DFT results

r2SCAN-D4//ωB97X-D3(BJ) predicts that the gas-phase ion-pair dissociation e⁻ + SiHFBr2 → SiFBr2⁺ + H⁻ + e⁻ (remark: not checked against measurements) has a 0 K thermochemical limit for the reaction of 11.03 eV. CCSD(T)//ωB97X-D3(BJ) predicts that the dissociative attachment of a free electron to BrNO (gas phase, products NO⁻ and Br) (remark: not checked against measurements) has a 0 K thermochemical limit for the reaction of 1.09 eV. B2GP-PLYP-D3(BJ)//ωB97X-D3(BJ) gives the gas-phase electron-impact dissociative ionization e + InCl3(AsH3) → InCl2(AsH3)⁺ + Cl + 2e (remark: not checked against measurements) a 0 K thermochemical limit for the reaction of 10.87 eV. PBE0-D3(BJ)//ωB97X-D3(BJ) gives the gas-phase dissociative ionization e⁻ + ZnMe(CH2SiMe3) → Zn(CH2SiMe3)⁺ + CH3 + 2 e⁻ (remark: not checked against measurements) a 0 K thermochemical limit for the reaction of 9.92 eV. PBE0-D3(BJ)//ωB97X-D3(BJ) gives the gas-phase dissociative ionization e⁻ + OsMe4 → OsMe3⁺ + CH3 + 2 e⁻ (remark: not checked against measurements) a 0 K thermochemical limit for the reaction of 10.01 eV. B2GP-PLYP-D3(BJ)//ωB97X-D3(BJ) predicts that the gas-phase dissociative electron attachment e⁻ + Ru(EtCp)Et → RuEt⁻ + EtCp (remark: not checked against measurements) has a 0 K thermochemical limit for the reaction of 4.04 eV. PBE0-D3(BJ)//ωB97X-D3(BJ) predicts that the gas-phase DEA channel BCl(NH2) + e⁻ → BCl + NH2⁻ (remark: not checked against measurements) has a 0 K thermochemical limit for the reaction of 3.78 eV. ωB97M-V//ωB97X-D3(BJ) gives the gas-phase dissociative ionization e⁻ + HfMe(OMe) → Hf(OMe)⁺ + CH3 + 2 e⁻ (remark: not checked against measurements) a 0 K thermochemical limit for the reaction of 9.04 eV.